Simulation summary

SiO2(101) (α-cristobalite, 4.9 single silanols/nm²), band of the symmetric C-H stretch of CH3 bonded to Ga (2 modes per cell) at the reacting site after the step Hf-O-H* + GaMe3 → Hf-O-GaMe2* + CH4 (earlier: HfCl4 binds at O-H and loses Cl as HCl, then H2O replaces the grafted group's Cl with OH, releasing HCl (three times)), simulation cell of 1.6 nm² by rev-vdW-DF2 (remark: the product may have lower forms) => avg. bond length (stretching bonds) 1.101 Å
H/Si(100)-(2×1) at 1 ML coverage (one H on each dimerized Si), band of the C-C stretch of CH bonded to two C (mixed with the bend of CH bonded to two C; the highest in wavenumber of 3 such; one mode per cell) at the reacting site after the step Si-H* + CoCp2 → Si-C5H5* + CoH(C5H5), simulation cell of 1.2 nm² by rev-vdW-DF2 (remark: the product may have lower forms) => avg. bond length (stretching bonds) 1.369 Å
hydroxylated monoclinic HfO2(-111), with 2.3 terminal OH and 2.3 bridging OH per nm², band of the antisymmetric Hf-O stretch of O bonded to two Hf (mixed with the bend of OH bonded to two Hf; one mode per cell) at the reacting site after the step O-H* + HfCp2Cl2 → O-Hf(C5H5)2Cl* + HCl, 1.3 nm² cell by GGA-PBEsol (remark: the product may have lower forms) => avg. bond length (stretching bonds) 1.967 Å
amorphous InGaZnO4 with a surface OH density of 6.9 nm⁻², band of the In-O stretch of O bonded to two Ga and In (mixed with the Ga-O stretch of O bonded to two Ga and In; skeletal bend at Ga bonded to five O; one mode per cell) at the reacting site before the step O-GaMe2* + H2O → O-GaMe(OH)* + CH4 (earlier: GaMe3 binds at O-H and loses Me as CH4), simulation cell of 1.2 nm² by r²SCAN+rVV10 (remark: one small patch, and a learned potential made the glass) => avg. bond length (stretching bonds) 2.070 Å, longitudinal Cartesian force constant between the bonded atoms 9.4 eV/Å², relative contribution of the named vibration to the band 26 %
amorphous Si3N4 with 4.3 F and 4.3 NH per nm², band of the Si-F stretch of F bonded to Si (the higher in wavenumber of 2 such; one mode per cell), simulation cell of 1.2 nm² by rev-vdW-DF2 (remark: one small patch, and a learned potential made the glass) => avg. bond length (stretching bonds) 1.601 Å
bare Ru(0001) surface, band of the Ru-O stretch of O bonded to C and Ru (2 modes per cell) at the reacting site before the step W(CO)5* → W(CO)4* + CO* (earlier: W(CO)6 dissociates at its bond to CO), simulation cell of 1.0 nm² by r²SCAN+rVV10 => avg. bond length (stretching bonds) 2.207 Å, longitudinal Cartesian force constant between the bonded atoms 5.1 eV/Å², relative contribution of the named vibration to the band 41 %
bare Co(0001) surface, band of the C-C stretch of CH bonded to two C (mixed with the bend of CH bonded to two C; bend of CH bonded to two C and two Co; the 3rd highest in wavenumber of 4 such; one mode per cell) at the reacting site after the step aniline → NHPh* + H* (aniline dissociates at a bond to H), simulation cell of 0.8 nm² by r²SCAN+rVV10 (remark: the product may have lower forms) => avg. bond length (stretching bonds) 1.432 Å, longitudinal Cartesian force constant between the bonded atoms 26.1 eV/Å², relative contribution of the named vibration to the band 24 %
bare AlN(10-10), band of the symmetric N-C stretch of CH3 bonded to N (the higher in wavenumber of 2 such; 3 modes per cell) at the reacting site after the step Hf(NMe2)4 → Hf(NMe2)3* + NMe2*, 0.9 nm² cell by GGA-PBEsol (remark: the product may have lower forms) => avg. bond length (stretching bonds) 1.452 Å
adsorbate-free Si0.25Ge0.75(001)-2×1, band of the Si-B stretch of BH2 bonded to Si (one mode per cell) at the reacting site after the step BH3(g) → BH2* + H* (at the two atoms of one dimer (bare Si and bare Si)), simulation cell of 2.5 nm² by rev-vdW-DF2 (remark: the product may have lower forms) => avg. bond length (stretching bonds) 1.947 Å
bare W(110) surface, band of the Mo-O stretch of O bonded to Mo and W (mixed with the W-O stretch of O bonded to Mo and W; one mode per cell) at the reacting site after the step MoO2Cl2 → MoO2Cl* + Cl*, simulation cell of 1.1 nm² by GGA-PBEsol (remark: the product may have lower forms) => avg. bond length (stretching bonds) 1.866 Å
(SH + H)/Ge(100)-(2×1) with one pair on every dimer and all pairs oriented alike along the row, band of the S-H stretch of weakly hydrogen-bonded SH bonded to Ge (mixed with the S-H stretch of SH bonded to Ge; one mode per cell) at the reacting site before the step S-H* + Hf(NMe2)4 → S-Hf(NMe2)3* + HNMe2, simulation cell of 1.3 nm² by r²SCAN+rVV10 => avg. bond length (stretching bonds) 1.346 Å, longitudinal Cartesian force constant between the bonded atoms 24.7 eV/Å², relative contribution of the named vibration to the band 50 %, hydrogen-bonding distance r(H···S) 2.90 Å